Calculated properties

Task: estimate the r²SCAN result for tetragonal Mg₂Zn₃SeS₄ (I4̄m2, No. 119).
Answer: D_calc 3.51 g/cm³, formation energy ΔEcp relative to the most competing phases 41 meV per atom and cohesive energy per atom 3.41 eV per atom